Simulation summary

interstitial H in amorphous InGaZnO4 (cooled at 3 K/ps), mean over 3 sites with 1 In around the site
functional: HSE06 hybrid DFT
remark: a learned potential made the glass; not checked against measurements; in r2SCAN it would probably ionise first at some sites
minimum one-step diffusion barrier for H hopping between metal neighbors in the -1 charge state: 0.43 eV